According to PBEsol, Mg2SnSiO6 (space group C2/m) (remark: doubtful: the cell and its end members may not have kept one structure) has a ΔH_mix relative to MgSiO₃ (Cmcm) and MgSnO₃ (Cmcm) of 46.17 meV per atom.